At the r2SCAN+rVV10 level, ZnIBr2Cl (space group C2/c) shows a ΔHf of -0.72 eV atom⁻¹.